Simulation summary

Crystal & System & Functional & Remark & Ground-state charge state [e] \\
\hline
single interstitial Ru atom in a-ZrSiO$_{4}$ & electron chemical potential at midgap & DD-PBE0 on r²SCAN geometries & not checked against measurements; a learned potential made the glass & 2 \\